[LAK] PbN3Br [P21/m], with the lattice vectors of PbN3Cl: theoretical smallest valence-to-conduction band gap at the same k-point = 3.466 eV
[r²SCANh] elpasolite Cs2KGaF6, +3% uniaxial deformation along [001]: theoretical smallest valence-to-conduction band gap at the same k-point = 8.087 eV
[DSH] C18H8Se4 [P21/c]: theoretical smallest valence-to-conduction band gap at the same k-point = 3.387 eV
[r2SCAN] AuInGeS4 [I-4], on the lattice of AgInGeS4: theoretical smallest valence-to-conduction band gap at the same k-point = 1.435 eV
[DD-RSH-CAM] Ge2HCl5 [P21/c]: theoretical smallest valence-to-conduction band gap at the same k-point = 7.442 eV
[PBEsol] NiGeO2 [P1], P = 4 GPa (remark: doubtful: the gap is so narrow that the bands may be crossed or inverted): theoretical smallest valence-to-conduction band gap at the same k-point = 0.022 eV
[evGW0@r²SCAN] MgZn3STe3 [Amm2]: theoretical smallest valence-to-conduction band gap at the same k-point = 1.808 eV
[HSE06+D3] C6H18Si2Po [C2/c]: theoretical smallest valence-to-conduction band gap at the same k-point = 4.492 eV
[M05-2X] C14H30Cl2N4O8 [P1], P = 4 GPa: theoretical smallest valence-to-conduction band gap at the same k-point = 9.095 eV
[GW (G₀W₀@r²SCAN)] KLiCd3O4 [Cm], on the lattice of KLiZn3O4: theoretical smallest valence-to-conduction band gap at the same k-point = 2.102 eV
[M06-HF] RbInI4O12 [C2], +1% equibiaxial strain in (001): theoretical smallest valence-to-conduction band gap at the same k-point = 11.09 eV
[HSE06+D3(BJ)] TaMoReSe6 [Cm], under +2.25% shear between [001] and [010]: theoretical smallest valence-to-conduction band gap at the same k-point = 1.393 eV